Calculated properties

ordered CdSe0.375S0.125Te0.5 (space group P3m1, no. 156)
functional: PET-MAD-S 1.6 (machine-learned potential)
bulk modulus: 43 GPa

S1 Ta1 Te3 W1, free-standing 2D crystal
functional: r²SCAN
density of states within about 0.4 eV of the Fermi energy: 0.511 states/eV per atom
ΔE_mix vs. isostructural 2D TaWS4 and 2D TaWTe4: 30.45 meV atom⁻¹

Al1 In1 N1 Sb1 (space group P3m1, no. 156), (11-20) surface plane, 3.9 Å slab
functional: PBEsol
surface formation energy: 0.25 J/m2

HfSn3Se8 (space group P-3m1), sheet, 3 layers
functional: PBE+D3(BJ)
E_vac − E_VBM: 5.96 eV

tetragonal potassium bifluoride, (100) surface plane, 13.7 Å slab
functional: LDA
E_vac − E_VBM: 8.69 eV

ordered Ga0.5Al0.5As0.25P0.75 (space group Fmm2, no. 42), Al-site Cd (Cd_Al), 1 out of 8
functional: WC
computed largest eigenvalue gap in the neighborhood of the Fermi level: 1.113 eV
computed energy gap between occupied and unoccupied states: 0.000 eV

ordered SrZr0.5Ti0.5O3 (space group I4/m, no. 87)
functional: rigid-ion Morse (force field)
volume per atom: 13.1 Å³ per atom

Al9 Ba1 Sr4 (space group R-3m, no. 166)
functional: PET-MAD-S 1.6 (machine-learned potential)
bulk modulus: 44 GPa